{"formula": "Cd2Hg5S7", "sg": "R3m, #160", "xc": "DFT-PBEsol", "theoretical bandgap energy [eV]": 0.00}
{"formula": "Al3PAs2", "sg": "Imm2, #44", "case": "+2% uniaxial strain along [100], other dimensions held", "xc": "DFT-PBE", "frequency of the lowest Γ-point optical mode (negative values denote imaginary frequencies) [cm-1]": 98.65, "⟨ε_∞⟩": 9.170}
{"formula": "Ca2AlNbS6", "sg": "R3, #146", "xc": "DFT-PBE", "remark": "doubtful", "hole effective mass m_h* harmonically averaged over directions [m₀]": 0.680}
{"formula": "Zr2Nb2WC5", "sg": "R-3m, #166", "xc": "PET-OMat-S (machine-learned potential)", "B_0 [GPa]": 263}